Calculated properties

PBEsol predicts that a Zr_i[0] center in Zr2N2O (space group I4/mmm) (simulation box of 25 atoms) (remark: doubtful: the moment doesn't fit the electron count, so bands are partly filled on this k-mesh) has a net spin magnetization integrated over the cell of 1.375 Bohr magnetons and a maximum site-projected spin moment of 0.351 Bohr magnetons.

r2SCAN+rVV10 predicts that a Ta_In center in beta-InSe (1 of 16 replaced) has a net spin magnetization integrated over the cell of 2 Bohr magnetons and a maximum site-projected spin moment of 1.061 Bohr magnetons.

r2SCAN gives Ni substituting for Au in Pd2Au2Bi (space group P4/mbm) (1 in 12) (remark: doubtful) a net spin magnetization integrated over the cell of 1.207 Bohr magnetons and a maximum site-projected spin moment of 1.086 Bohr magnetons.

HSE06 gives Ca substituting for Ba (6-fold site) in Ba3Cr2O8 (space group R-3m) (1 in 6) a net spin magnetization integrated over the cell of 4 Bohr magnetons and a maximum site-projected spin moment of 0.829 Bohr magnetons.